According to r²SCAN, intermetallic SrCd6Zn4 (P-6m2, No. 187) has a volume per atom of 20.9 Å^3/atom.
At the PET-OMat-S (machine-learned potential) level, TiFeGe (titanium iron germanide) (P63/mmc, No. 194) shows a volume per atom of 13.7 Å^3/atom.